Calculated properties

Compound; Space group; System; Functional; Remark; Result
F2 adsorbed on 4H-SiC(0001), with one H on each top Si atom; -; coverage 1.02 per nm², intact; r2SCAN+rVV10; at best metastable, as a reacted form is lower in r2SCAN+rVV10; "net Bader charge on the adsorbate -0.02 e; vacuum level shift on adsorption 0.01 eV"
amorphous HfO2 with 6.7 OH per nm²; -; "reaction Hf(NMe2)4 → HfC8H24N4(H)* (in which the surface's O-H bond parts, with what it took from the surface in brackets; Hf(NMe2)4 = tetrakis(dimethylamido)hafnium) at a full inhibitor layer of hexanethiol (bound by HexSH + OH* → C6H13S* + H2O; 4.2 per nm²), less one molecule per cell,, 1.19 nm² cell"; HSE06-D3(BJ)//r2SCAN+rVV10; "not checked against measurements; one patch of a glass that a learned potential made; the reference layer relaxed to a lower form"; reaction energy (from the separated reactants to the adsorbed products) -1.07 eV
GaInO4Zn; P2/m; gallium-vacancy pair (Ga_Zn–V_O), with its cations ordered, on the O site with 3 In + 1 Zn neighbours at a mean 2.12 Å, net spin 1 μB at charge +2 and 0 μB at charge +1, in a metastable form at charge +1; HSE06; "one charge is never the lowest (negative U); the pair isn't bound at some charges; one vibration describes it poorly; such values missed their lab check"; "Huang Rhys factor (charge +2, from the geometry of charge +1) 47; effective phonon energy (charge +2, along the +2/+1 configuration coordinate) 29 meV; Huang Rhys factor (charge +1, from the geometry of charge +2) 36; effective phonon energy (charge +1, along the +2/+1 configuration coordinate) 23 meV; emission width at 0 K (hole capture at charge +1) 0.41 eV"
Si dangling bond (backed by two N and one O) with added SH near the interface of Si4O5N2 on Si(001); -; 1.9 Å into the amorphous Si4O5N2 from interface 1; HSE06; "one site in one model; the site was built around H, so may be tight; a lower structure may be missing; not checked against measurements"; "binding energy (positive if bound) relative to a free SH radical (charge 0 before and after) 3.38 eV; binding energy (positive if bound) relative to a free SH radical (Fermi level at the VBM of Si) 2.25 eV; binding energy (positive if bound) relative to a free SH radical (Fermi level at mid-gap of Si) 2.81 eV; binding energy (positive if bound) relative to a free SH radical (Fermi level at the CBM of Si) 3.37 eV"
the gas-phase dissociative electron attachment e⁻ + TaCl2I → TaCl2 + I⁻; -; -; ωB97M-V//ωB97X-D3(BJ); "not checked against measurements; a ground state's spin is unsure"; thermochemical threshold energy at 0 K 0.35 eV
gas-phase reaction Al(CH2CHCH2)(CH3)2 → AlH(CH3)2 + CH2CCH2; -; -; transition-state theory on ωB97M-V//PBE0-D3(BJ) with Lindemann falloff; "this method missed its lab check on main-group rates; a bond opens before this saddle, over an unknown barrier"; log10 of an upper bound on the rate constant in s⁻¹ (300 °C, in 100 Pa of N2) -4.0
rutile GeO2; -; tantalum replacing germanium; r2SCAN; -; "distance from the Ta atom to its nearest neighbour, O (charge +1) 1.96 Å; displacement of the Ta atom from the lattice site (charge +1) 0.00 Å; distance from the Ta atom to its nearest neighbour, O (charge 0) 1.98 Å; displacement of the Ta atom from the lattice site (charge 0) 0.00 Å"
Ge-Si bond-breaking step in wet etching of SiGe (modeled by the GeHF2-SiH3 cluster) by liquid water; -; 3 further explicit waters, in pure water, an alternative to the lowest path found, associative path; DLPNO-CCSD(T)/CBS//B3LYP-D4 plus ωB97M-V/SMD solvation; "this method missed its lab check; rough, as a constrained structure stands in for a saddle; ωB97M-V's barriers for Ge and SiGe are far above those from measured etch rates"; Gibbs energy barrier at 25 °C (largest rise from the reactants or any minimum reached first) 187.4 kJ/mol
CH2NH_ad → CH2N_ad + H_ad on TiSi2(021) (C49 phase, Si termination, axes b > c > a); -; -; harmonic transition-state theory on r2SCAN+rVV10//rev-vdW-DF2; the same calculation in rev-vdW-DF2 missed its lab check on barriers; "log10 of the backward rate constant in s⁻¹ (300 °C, per site at unit coverages) 2.7; log10 of the reaction probability per collision from the gas (300 °C) 0.0"
amorphous InZnO_x (In/Zn = 1/3); -; "O atom (bonded to 1 In and 3 Zn; 3.90 Å from the defect) at interstitial H (charge -1; as H on metal; nearest metals Zn at 1.7 Å, In at 1.9 Å, Zn at 2.6 Å, Zn at 2.8 Å and Zn at 3.2 Å)"; HSE06 on r2SCAN geometries; "such values missed their lab check; a learned potential made the glass; usually not the lowest form at this charge"; quadrupole coupling C_Q of ¹⁷O 1.70 MHz
AlN with dual cation substitution by Mg (8.33%) and Si (8.33%) in the layered-hexagonal (h-BN-type) phase, layers held planar; -; stress-free, one quasi-random Al40Mg4Si4N48 cell; LDA; not checked against measurements; energy relative to the wurtzite phase 172.0 meV per formula unit
gaseous RuMeCl; -; name: chloro(methyl)ruthenium; r2SCAN-D4//ωB97X-D3(BJ); a ground state's spin is unsure; electronic energy of the triplet relative to the quintet 0.15 eV
β-N4Si3; -; interstitial platinum, net spin 0 μB at charge 0 and 1 μB at charge -1; DD-r2SCAN; "one charge is never the lowest (negative U); such values missed their lab check"; "relaxation energy (charge 0, from the geometry of charge -1) 1.07 eV; Huang Rhys factor (charge 0, from the geometry of charge -1) 19; effective phonon energy (charge 0, along the 0/-1 configuration coordinate) 51 meV; relaxation energy (charge -1, from the geometry of charge 0) 1.11 eV; Huang Rhys factor (charge -1, from the geometry of charge 0) 19; effective phonon energy (charge -1, along the 0/-1 configuration coordinate) 51 meV"
gaseous Se(OH)(OiPr)⁻; -; doublet, anion of: hydroxo(isopropoxo)selenium; ωB97X-D3(BJ); -; zero-point energy 2.988 eV
Ge–O bond cleavage in Ge(OH)F2-OGe(OH)3 (a cluster model of GeO2) by F⁻ in aqueous solution; -; 3 further explicit waters, etchant at 1 mol/L, associative path; ωB97M-V/C-PCM//B3LYP-D4; this method missed its lab check; "Gibbs energy of the reactant complex relative to the separated reactants (25 °C) -6.2 kJ/mol; Gibbs energy of the first intermediate relative to the separated reactants (adduct, 25 °C) -49.3 kJ/mol; Gibbs energy of the second transition state relative to the separated reactants (Ge-O forms, 25 °C) -49.0 kJ/mol; Gibbs energy of the second intermediate relative to the separated reactants (adduct, 25 °C) -55.2 kJ/mol; Gibbs energy of the third transition state relative to the separated reactants (3 H transfers, 25 °C) -24.3 kJ/mol; Gibbs energy of the third intermediate relative to the separated reactants (adduct, 25 °C) -44.9 kJ/mol"
one Fe atom on free-standing pristine monolayer h-BN; -; -; r2SCAN+rVV10; "not checked against measurements; assumes that the spin changes freely"; barrier to pass through the sheet from where it lands 5.28 eV